Simulation summary

rev-vdW-DF2 run on outward migration of oxygen at the Ni/Si-terminated (111) surface of NiSi, axes b < a < c, the most weakly bound atom of an adsorbed layer of 5.2 O atoms/nm² (4 per cell), with the others left on the surface, from its most stable site up to 2.15 Å deep to that on the surface (remark: not checked against measurements; the layer reconstructs the surface, and other reconstructions may be lower; the saddle leads to a state with a displaced host atom) finished: overall barrier (without zero-point energy) = 0.65 eV
HSE06 on r²SCAN geometries run on amorphous InGaO_x (In/Ga = 1/1), O atom (bonded to 2 In and 1 Ga; 3.46 Å from the defect) at interstitial H (charge -1; as a hydroxyl; nearest metals Ga at 2.4 Å, In at 2.6 Å, Ga at 2.9 Å, Ga at 3.0 Å and Ga at 3.1 Å) (remark: such values missed their lab check; a learned potential made the glass; metals trap two of the electrons, and in HSE06 such forms are almost never as stable as charge +1; includes a lasting rearrangement of the glass) finished: quadrupole coupling C_Q of ¹⁷O = 2.80 MHz
LAK on r²SCAN geometries run on amorphous-phase InGaZnO4, O atom (bonded to 3 In at 2.05 to 2.15 Å), melt-quench model no. 4, without defects (remark: such values missed their lab check; a learned potential made the glass) finished: quadrupole coupling C_Q of ¹⁷O = 4.38 MHz
B2GP-PLYP-D3(BJ)//ωB97X-D3(BJ) run on gaseous Zn(OH)(Me-amd), name: (N,N'-dimethylacetamidinato)(hydroxo)zinc (remark: not checked against measurements; the ion is at best metastable; a dipole-bound anion wouldn't show in this basis) finished: adiabatic electron affinity = -0.28 eV
RPBE//r²SCAN+rVV10 run on initially bare α-Al2O3(0001), after replacing 2.9 O per nm² by 2 F each, removal of one surface atom as AlF3(g), 1.37 nm² cell (remark: not checked against measurements; an upper bound) finished: removal energy (at the easiest site found, with any ligands taken from the surface) = 4.31 eV
ωB97M-V//ωB97X-D3(BJ) run on gas-phase dissociation HfEt(NMe2)2⁻ → HfEt(NMe2)⁻ + NMe2 (remark: not checked against measurements; more diffuse functions might bind the anion more) finished: dissociation energy at 0 K = 3.83 eV
HSE06 on r²SCAN geometries run on gallium(III) nitride [P6_3mc], I1-type BSF on (0001), periodic images 49 Å apart (remark: may be wrong, to judge by measurements) finished: calculated band gap narrowing = 0.028 eV, valence band edge relative to the perfect crystal's = 0.013 eV, conduction band edge relative to the perfect crystal's = -0.016 eV
r²SCAN with HSE06 band edges run on 4H-SiC [P63mc], Pt on Si's site, on the 2b site with 4 C neighbours at a mean 1.89 Å (remark: spin-orbit coupling matters here, and is left out; less sure for a partly filled d or f shell; the host's gap may be too narrow) finished: transition level above valence band (+2/+1) = 0.81 eV, transition level below conduction band (+2/+1) = 2.33 eV, transition level above valence band (+1/0) = 1.34 eV, transition level below conduction band (+1/0) = 1.80 eV, transition level above valence band (0/-1) = 1.85 eV, transition level below conduction band (0/-1) = 1.29 eV
HSE06-D3(BJ)//r²SCAN+rVV10 run on dried amorphous SiO2, with strained, exposed Si and 1.4 free OH per nm², reaction O-H* + SnCl4 → O-SnCl3* + HCl, 1.45 nm² cell (remark: not checked against measurements; one patch of a glass that a learned potential made; the slab has a lower form) finished: reaction energy (from the separated reactants to the adsorbed products) = -0.28 eV, reaction energy (from the separated reactants to the separated products) = 0.05 eV, desorption energy of the gaseous product = 0.33 eV
r²SCAN ΔSCF on r²SCAN+rVV10 geometries run on hydroxylated wurtzite ZnO(10-10), with 3.0 terminal OH, 3.0 bridging OH and 3.0 H2O per nm², surface O atom (bonded to 4 Zn; 2.6 Å below the surface's top heavy atom; one of 8 alike) finished: core-level O 1s binding energy (from the vacuum level, calibrated to one measured line) = 534.95 eV, core-level O 1s binding-energy shift (relative to the substrate's own line) = -0.01 eV, initial-state part of the O 1s shift (relative to the substrate's own line) = -0.16 eV, final-state (screening) part of the O 1s shift (relative to the substrate's own line) = 0.15 eV
r²SCAN with HSE06 band edges run on rutile TiO2 [P42/mnm], interstitial Mg, with the pure elements as reservoirs (remark: a lower state may be missing; not checked against measurements) finished: formation energy with Fermi level in mid gap = -3.65 eV, most stable charge with Fermi level in mid gap = 2 e
r²SCAN-D4//ωB97X-D3(BJ) run on reaction GeCl(OH)(g) + e⁻ → GeCl⁺(g) + OH(g) + 2e⁻ (remark: not checked against measurements) finished: thermochemical threshold energy at 0 K = 11.87 eV
transition-state theory on rev-vdW-DF2//r²SCAN+rVV10 run on pristine (100) surface of TiN, bis(dimethylamino)dimethylsilane adsorbed, supercell area of 1.16 nm² (remark: not checked against measurements) finished: Arrhenius activation energy of molecular desorption (250 °C) = 1.06 eV, log10 of the rate constant of molecular desorption in s⁻¹ (150 °C) = 7.9, log10 of the rate constant of molecular desorption in s⁻¹ (250 °C) = 10.3, log10 of the rate constant of molecular desorption in s⁻¹ (350 °C) = 11.9, log10 of the rate constant of molecular desorption in s⁻¹ (450 °C) = 13.1
HSE06 run on zinc-blende CdS [F-43m], interstitial Ti (remark: a lower state may be missing; less sure for a partly filled d or f shell; this method missed its lab check) finished: transition level above valence band (+4/+3) = 0.31 eV, transition level below conduction band (+4/+3) = 1.79 eV, transition level above valence band (+3/+2) = 1.14 eV, transition level below conduction band (+3/+2) = 0.96 eV
ωB97M-V//ωB97X-D3(BJ) run on gaseous FSO3H, name: fluorosulfonic acid finished: O 2p share of the orbital emptied by vertical ionization = 93 %, root-mean-square radius of the orbital emptied by vertical ionization = 1.5 Å
ωB97M-V//PBE0-D3(BJ) run on gas-phase reaction SbH3 → SbH + H2 (remark: not checked against measurements) finished: reaction enthalpy at 298 K = 103.3 kJ/mol, Gibbs energy of reaction at 298 K and 1 bar = 71 kJ/mol, Gibbs energy of reaction at 500 K and 1 bar = 48 kJ/mol, Gibbs energy of reaction at 700 K and 1 bar = 24 kJ/mol
r²SCAN with spin–orbit coupling run on β-AgLi [Pm-3m] (remark: not checked against measurements) finished: ballistic conductance per area (across the (001) plane) = 0.758 ×10¹⁵ S/m², ballistic conductance per area (across the (110) plane) = 0.733 ×10¹⁵ S/m², ballistic conductance per area (across the (111) plane) = 0.793 ×10¹⁵ S/m², ballistic conductance per area (mean over all planes) = 0.760 ×10¹⁵ S/m²
PBEsol ΔSCF on r²SCAN+rVV10 geometries run on a-Si3N4 with 4.3 NH2/nm² and 4.3 NH/nm², O atom (in C2F3O2; bonded to C) of reacted CF3COOH (split into C2F3O2 (on Si) and H (on N)), adsorbed at a surface density of 0.86 × 10¹⁴ per cm² (remark: not checked against measurements; one small patch, and a learned potential made the glass; the surface is metastable, as it has a lower form; other products may be lower; less sure, as electrons probably drifted into a level that the hole pulls down) finished: core-level O 1s binding-energy shift (relative to O bonded to C in gaseous CF3COOH) = -2.43 eV
r²SCAN+rVV10//rev-vdW-DF2 run on the reaction Al(N(CH3)2)2* + NiCl2* → Al(N(CH3)2)2Cl* + NiCl* on Al/Ni-terminated NiAl(110) (remark: this method puts whole depositions too far uphill) finished: reaction energy (each species adsorbed separately) = -0.54 eV
r2SCAN run on N at a Σ3(110) twist GB in bcc Mo, areal solute density 1/0.84 nm⁻² (remark: not checked against measurements) finished: free-surface segregation energy from an interstitial site in bulk Mo (negative if bound) (solute at its most stable site on either fracture surface) = -2.49 eV
HSE06 ΔSCF on r²SCAN geometries run on amorphous InGaO_x (In/Ga = 2/1), O atom (neighbours Ga at 1.83 Å (which has 4 O), In at 2.12 Å (6 O), In at 2.18 Å (6 O)), melt-quench model no. 1, without defects (remark: not checked against measurements; a learned potential made the glass) finished: core-level O 1s binding-energy shift (relative to its element's mean in the defect-free film) = -0.32 eV
rev-vdW-DF2//r²SCAN+rVV10 run on pristine Cu(111), reaction Ta(NMe2)5 → Ta(NMe2)4* + NMe2* (Ta(NMe2)5 = pentakis(dimethylamido)tantalum) at a full inhibitor layer of acetylacetone (enol) (bound by Hacac → C5H7O2* + ½ H2; 2.7 per nm²), less one molecule per cell,, supercell area of 1.48 nm² (remark: not checked against measurements; the inhibitors move aside, over an unknown barrier) finished: reaction energy (from the separated reactants to the adsorbed products) = 0.94 eV
rev-vdW-DF2 run on the reaction W((CH3)3CN)* + O* → W(CH3C(CH2)(CH3)N)* + OH* on W(110) (remark: this method missed its lab check; a bond is so stretched that an adsorbate may be little more than its pieces; a ligand is bound by another atom than usual; the barrier may be far too high, as the path may not begin at the reactant's lowest pose) finished: activation barrier from the separately adsorbed reactants = 2.10 eV
RPBE run on O interstitial at the asymmetric 22° (10 -9 -1 7)/(5 -11 6 7) grain boundary in hcp Ru, MLFF-screened site, rank 114 out of 136 counting from the most stable, areal solute concentration 0.84 atoms/nm² (remark: not checked against measurements) finished: segregation energy from its most stable site in bulk Ru (negative if bound) = -0.33 eV
PBEsol run on iridium [Fm-3m], random distribution of P on the Ir sublattice, N_defects/N_sites = 12.0/100 (remark: many defects may have changed form on relaxing; not fully relaxed) finished: typical distance from P to the nearest P = 3.18 Å, typical distance from P to the nearest Ir = 2.35 Å, typical distance from Ir to the nearest Ir = 2.64 Å
LAK on r²SCAN geometries run on amorphous Ga-Zn oxide (Ga:Zn = 1:5), Ga atom (bonded to 4 O; 4.00 Å from the defect) at an O vacancy holding one H (charge +1; as H on metal; the missing O was bonded to 1 Ga and 2 Zn; nearest metals Ga at 1.9 Å, Zn at 2.0 Å, Zn at 2.6 Å, Zn at 2.8 Å and Zn at 2.9 Å) (remark: such values missed their lab check; a learned potential made the glass; includes a lasting rearrangement of the glass) finished: quadrupole coupling C_Q of ⁷¹Ga = -19.1 MHz
r²SCAN+rVV10 run on coherently strained V on Mg(0001) (remark: this method missed its lab check on wetting) finished: energy per atom to add monolayer 1 from the unstrained bulk metal (negative if it wets) = 1.58 eV, energy per atom to add monolayer 2 from the unstrained bulk metal = 0.09 eV, energy per atom to add monolayer 3 from the unstrained bulk metal = 0.56 eV, change in surface energy from the first monolayer, against the bulk metal = 2.89 J/m², binding energy per atom of the first monolayer against free atoms (positive if bound) = 3.33 eV, energy per atom to bury the first monolayer under the substrate's top layer = -0.41 eV
optB88-vdW//rev-vdW-DF2 run on surface reaction NH2(ads) + O(ads) → NH(ads) + OH(ads) on Si-terminated hexagonal MoSi2(10-11) (remark: the same calculation in rev-vdW-DF2 missed its lab check) finished: activation barrier from the separately adsorbed reactants = 1.09 eV
PBEsol (partly with r²SCAN force constants) + T-matrix and Boltzmann transport run on diamond (carbon), Ni_i defect, neutral charge state (remark: the same calculation in r2SCAN missed its lab check; rough, as it's largely extrapolated to long waves; from a small supercell, whose images affect the defect strongly) finished: lattice thermal conductivity at 300 K (1e21 defects/cm³) = 82.3 W/(m K)
HISS run on monoclinic HfO2 [P21/c], C on O's site, on the O site with 3 Hf neighbours at a mean 2.08 Å, net spin 0 μB at charge +4 and 1 μB at charge +3, in a metastable form at charge +4 (remark: it has rearranged away from the named sites; the host also self-traps holes; such barriers missed their lab check, and real ones can be far lower) finished: classical capture barrier from the configuration-coordinate curves (hole capture at charge +3) = 0.34 eV, Marcus capture barrier (hole capture at charge +3) = 0.30 eV
optB88-vdW//rev-vdW-DF2 run on CH2CC on Ni(111) (remark: the same calculation in rev-vdW-DF2 missed its lab check) finished: formation energy (against CH4(g) and H2(g)) = 3.72 eV
r²SCAN-D4//ωB97X-D3(BJ) run on gas-phase dissociative ionization e⁻ + In(allyl)Me → In(allyl)⁺ + CH3 + 2 e⁻ (remark: not checked against measurements) finished: thermochemical threshold energy at 0 K = 7.60 eV